Calculated properties

NiAs-type baria, on the lattice of RaO | r²SCAN | hole mass (harmonic mean over directions) 0.934 m_e | median energy of the optical transitions 7.437 eV
Cl₆CuNa₂Sn (space group R3) | HSE | density of states within about 0.2 eV of the Fermi level 0.176 states/eV per atom
FeK₂O₆Ru (space group R3m), -1.5% uniaxial strain along [0001] | r²SCAN | mean transverse strain 0.133 %
ReS₄Se₂Ta₂ (space group P3m1) | rev-vdW-DF2 | energy of formation -0.84 eV/atom
S₂SeTe₃Ti₃ (space group R3) | HSE06+D3(BJ) | density of states within about 0.2 eV of the Fermi level 0.235 states/eV per atom
Al₄Co₂Sc₃ (space group P6̄), spins ferromagnetic | MS0 | net moment 0.08 μB/atom
CuSn2Te3 (space group Immm), +3.6% uniaxial strain along [100] | GGA-PBEsol | density of states within about 0.2 eV of the Fermi level 0.400 states/eV per atom | energy relative to the unstrained cell 5.821 meV/atom | uniaxial stress, positive in tension 1.926 GPa
PbSn2ZnSe4 (space group P4mm) | GGA-PBEsol | density of states within about 0.2 eV of the Fermi level 0.115 states/eV per atom
NbO₄Ti (space group I4̄m2), on the lattice of HfNbO4 | r²SCAN | net moment 0.13 μB/atom
Fe2TlTe3 (space group Cmcm), spins up-down-up-down | GGA-PBEsol | net moment 0.00 μB/atom
HgMgTe₃Zn (space group Imm2), +3.6% shear strain between [010] and [001] | GGA-PBEsol | hole mass (harmonic mean over directions) 0.180 m_e | energy relative to the unstrained cell 2.591 meV/atom | shear stress 0.729 GPa
Co6N (space group P-31m), spins alternating (0001) planes | vdW-DF-C09 | density of states within about 0.2 eV of the Fermi level 2.244 states/eV per atom | largest spin moment on one atom 0.543 μB
Mg₂MnSe₃ (space group Imm2) | PET-OMat-S (machine-learned potential) (remark: without LO-TO splitting) | top optical phonon 275 cm-1
C6Al2Cl10N2S4 (space group P-1), at 1.5 GPa | r²SCAN+D3(BJ) | longest distance from N to its first shell of neighbours 1.338 Å | change in volume -8.478 %
MoPdSe4 (space group P21/c) | LDA | density of states within about 0.4 eV of the Fermi level 0.601 states/eV per atom
MnReIr8 (space group P4/m), spins up-up-down | MS1 | net moment 0.09 μB/atom